First-principles data

Q: What does r²SCAN with HSE06's shift give for melt-quenched amorphous As23S69Se8 (remark: a learned potential made the glass)?
A: The refractive index at a wavelength of 1550 nm is 2.317.

Q: What does r²SCAN with HSE06's shift give for amorphous Ge32Si16Te52 (remark: a learned potential made the glass)?
A: The refractive index at a wavelength of 1550 nm is 4.160.

Q: What does r²SCAN with HSE06's shift give for melt-quenched amorphous As15Ge19S66 (remark: a learned potential made the glass)?
A: The refractive index at a wavelength of 1550 nm is 2.152.

Task: estimate the r²SCAN with HSE06's shift result for melt-quenched amorphous S10Sb48Se15Te27 (remark: a learned potential made the glass).
Answer: refractive index at a wavelength of 1550 nm 4.566

Task: estimate the r²SCAN with HSE06's shift result for melt-quenched amorphous As24Ge42Se34 (remark: a learned potential made the glass).
Answer: refractive index at a wavelength of 1550 nm 3.927

Task: estimate the r²SCAN with HSE06's shift result for melt-quenched amorphous Ge26Sb43Te31 (remark: a learned potential made the glass).
Answer: refractive index at a wavelength of 1550 nm 5.201

Task: estimate the r²SCAN with HSE06's shift result for amorphous Ge26Se74 (remark: a learned potential made the glass).
Answer: refractive index at a wavelength of 1550 nm 2.440

Task: estimate the r²SCAN with HSE06's shift result for melt-quenched amorphous Ge29S25Se46 (remark: a learned potential made the glass).
Answer: refractive index at a wavelength of 1550 nm 2.278

Task: estimate the r²SCAN with HSE06's shift result for melt-quenched amorphous Ge45S33Te22 (remark: a learned potential made the glass).
Answer: refractive index at a wavelength of 1550 nm 3.554

Task: estimate the r²SCAN with HSE06's shift result for melt-quenched amorphous Ge35Sb16Te49 (remark: a learned potential made the glass).
Answer: refractive index at a wavelength of 1550 nm 5.212

Task: estimate the r²SCAN with HSE06's shift result for melt-quenched amorphous Sb32Se18Te50 (remark: a learned potential made the glass).
Answer: refractive index at a wavelength of 1550 nm 4.558

Task: estimate the r²SCAN with HSE06's shift result for melt-quenched amorphous In19Sb33Te48 (remark: a learned potential made the glass).
Answer: refractive index at a wavelength of 1550 nm 4.930

Q: What does r²SCAN with HSE06's shift give for amorphous Si37Ge33Te30 (remark: a learned potential made the glass)?
A: The refractive index at a wavelength of 1550 nm is 4.146.

Task: estimate the r²SCAN with HSE06's shift result for amorphous As17Ge5Se49Te29 (remark: a learned potential made the glass).
Answer: refractive index at a wavelength of 1550 nm 3.245

Q: What does r²SCAN with HSE06's shift give for amorphous As35Se41Te24 (remark: a learned potential made the glass)?
A: The refractive index at a wavelength of 1550 nm is 3.394.

Task: estimate the r²SCAN with HSE06's shift result for melt-quenched amorphous As40Ge29S13Te18 (remark: a learned potential made the glass).
Answer: refractive index at a wavelength of 1550 nm 4.158

Q: What does r²SCAN with HSE06's shift give for melt-quenched amorphous As36Ge34Se30 (remark: a learned potential made the glass)?
A: The refractive index at a wavelength of 1550 nm is 3.640.

Task: estimate the r²SCAN with HSE06's shift result for melt-quenched amorphous As39Ge8S7Se46 (remark: a learned potential made the glass).
Answer: refractive index at a wavelength of 1550 nm 2.822

Task: estimate the r²SCAN with HSE06's shift result for melt-quenched amorphous As16Ge45Se39 (remark: a learned potential made the glass).
Answer: refractive index at a wavelength of 1550 nm 3.875

Task: estimate the r²SCAN with HSE06's shift result for melt-quenched amorphous Ge21Se79 (remark: a learned potential made the glass).
Answer: refractive index at a wavelength of 1550 nm 2.457

Task: estimate the r²SCAN with HSE06's shift result for melt-quenched amorphous S21Se71Sn8 (remark: a learned potential made the glass).
Answer: refractive index at a wavelength of 1550 nm 2.573

Task: estimate the r²SCAN with HSE06's shift result for melt-quenched amorphous Ge34S33Te33 (remark: a learned potential made the glass).
Answer: refractive index at a wavelength of 1550 nm 3.051

Q: What does r²SCAN with HSE06's shift give for melt-quenched amorphous Ge39Se7Te54 (remark: a learned potential made the glass)?
A: The refractive index at a wavelength of 1550 nm is 4.466.

Q: What does r²SCAN with HSE06's shift give for melt-quenched amorphous Ge25Sb35Se40 (remark: a learned potential made the glass)?
A: The refractive index at a wavelength of 1550 nm is 4.228.